Calculated properties

DFT (LDA) gives Mg2 O1 S3 (#4) (remark: doubtful: it includes the strain energy of another functional's geometry) a ΔEf of -1.25 eV/atom.
WC gives Ba1 I6 K2 Sr1 (#146) (remark: doubtful: it includes the strain energy of another functional's geometry) a ΔEf of -1.79 eV/atom.
DFT-r2SCAN gives Ga2 Y1 Zn2 (#139) a ΔEf of -0.48 eV/atom.
DFT (LDA) predicts that Mg2 Nb2 O7 (#12) has a ΔEf of -2.94 eV/atom.
PET-OMat-S (machine-learned potential) gives HgZn3SeTe3 (Pmm2) a ΔEf of -0.42 eV/atom.
SCAN+rVV10 gives Al4 Ge3 O14 Si1 (#166) (remark: doubtful: it includes the strain energy of another functional's geometry) a ΔEf of -2.45 eV/atom.
MS2 predicts that Ga1 Hg1 Ir1 Rh1 (#216) (remark: doubtful: it includes the strain energy of another functional's geometry) has a ΔEf of -0.08 eV/atom.
DFT (LDA) predicts that Au1 Cu1 Hf1 In1 (#216) has a ΔEf of -0.32 eV/atom.
PET-OMAD-S (machine-learned potential) gives Ag2 C3 Cu1 N3 S3 (#8) a ΔEf of 0.23 eV/atom.
DFT-PBEsol gives cubic antiperovskite potassium auride oxide a ΔEf of -0.70 eV/atom.
PET-OMat-S+D3(BJ) (machine-learned potential) gives Al4 In1 Sb5 (#8) a ΔEf of -0.05 eV/atom.
DFT-r2SCAN gives Mo2 N5 W3 (#187) a ΔEf of -0.27 eV/atom.
DFT-PBEsol predicts that InGaScP3 (P63mc) has a ΔEf of -0.45 eV/atom.
DFT-PBEsol predicts that As1 Bi1 Ga2 O8 (#65) has a ΔEf of -1.39 eV/atom.
DFT-PBEsol predicts that Be1 Cu1 P1 (#166) has a ΔEf of -0.19 eV/atom.
DFT-r2SCAN gives Co1 Si1 V1 (#216) a ΔEf of -0.54 eV/atom.
DFT-HSE06 predicts that Br1 Mg1 Sb1 Te2 (#12) has a ΔEf of -0.73 eV/atom.
PET-MAD-S 1.6 (machine-learned potential) predicts that Ca8SeSTe6 (Pmm2) has a ΔEf of -1.90 eV/atom.
DFT-r2SCAN gives Cd1 Hg4 Se3 Te2 (#8) a ΔEf of -0.30 eV/atom.
DFT (LDA) predicts that As1 Cd1 P1 Sn1 (#24) has a ΔEf of -0.06 eV/atom.
DFT-HSE06 predicts that Ag2 S3 Se1 Si1 Sr1 (#1) has a ΔEf of -0.96 eV/atom.
DFT-HSE06 predicts that MgCu4In (F-43m) has a ΔEf of -0.14 eV/atom.
PET-MAD-S 1.6 (machine-learned potential) predicts that Au1 Li1 Sr1 Zr1 (#216) has a ΔEf of -0.05 eV/atom.
DFT-PBEsol predicts that Ga5 P1 Sb4 (#160) has a ΔEf of -0.13 eV/atom.
MACE-MPA-0+D3(BJ) (machine-learned potential) predicts that Al1 Ca2 O6 Ta1 (#148) has a ΔEf of -3.32 eV/atom.
DFT-r2SCAN predicts that Au1 Mn1 Rh1 Ta1 (#119) has a ΔEf of -0.31 eV/atom.
DFT-HSE06 gives Mg4AlGa3As4O4 (P1) a ΔEf of -1.39 eV/atom.
r2SCAN+rVV10 predicts that Zn2ZrO4 (Fd-3m) has a ΔEf of -2.41 eV/atom.
DFT-PBEsol gives Au1 Ga1 O8 Se2 (#12) a ΔEf of -0.73 eV/atom.
r2SCAN+rVV10 gives kesterite-type Ag2ZnGeSe4 (remark: doubtful: it includes the strain energy of another functional's geometry) a ΔEf of -0.37 eV/atom.
MACE-MPA-0 (machine-learned potential) gives Hf2InAl (I-4m2) a ΔEf of -0.20 eV/atom.
DFT-r2SCAN gives NaAu3TiS4 (P-43m) a ΔEf of -0.69 eV/atom.